Calculations on the reactant complex of the gas-phase protolysis Al(C2H5)3 + N2H4 → Al(NH2NH)(C2H5)2 + C2H6 (singlet) with ωB97X-D3(BJ) yield an entropy at 298 K and 1 bar relative to the separated reactants of -170.2 J/(mol K) and a total Hirshfeld charge on the first reactant's atoms of -0.29 e.

With r2SCAN-D4/SMD//B3LYP-D4, we obtain for the wet-etch step in which HF and H3O⁺ in water jointly break the Ge-Si bond of the SiGe cluster model Ge(SiH3)(OH)2-SiH3 (3 further explicit waters, etchant at 1 mol/L, its parts already together, associative path) (remark: this method missed its lab check; in ωB97M-V/SMD it lies below a neighboring minimum, so is no barrier from that side) a Gibbs energy of the second transition state relative to the separated reactants (Ge-Si breaks and H transfer, 25 °C) of 155.8 kJ/mol and a Gibbs energy of the third transition state relative to the separated reactants (2 H transfers, 25 °C) of 144.1 kJ/mol.